WC predicts that YScInN3 (No. 12) has an electron band mass of 0.39 mₑ.
DFT-PBEsol predicts that Ga2PAs (No. 156) has an electron band mass of 0.08 mₑ.
DFT-PBE predicts that CsNbO3 (No. 99) (remark: doubtful) has an electron band mass of 0.50 mₑ.
DFT-PBE predicts that M'-YTaO4 (at a pressure of 7.5 GPa) (remark: doubtful) has an electron band mass of 1.72 mₑ.
rSCAN predicts that an atomically thin sheet of BiSbTe3 (in-plane strain: +0.75%, biaxial) has an electron band mass of 0.11 mₑ.
DFT-PBEsol gives MgZnO2 (R-3m) an electron band mass of 0.26 mₑ.
DFT-PBEsol gives GaAlB2N4 (No. 8) (remark: doubtful) an electron band mass of 0.73 mₑ.
mBJ predicts that PbPSe3 (No. 14) (remark: doubtful: the k-points may have missed a band edge, or a crossing of bands) has an electron band mass of 0.74 mₑ.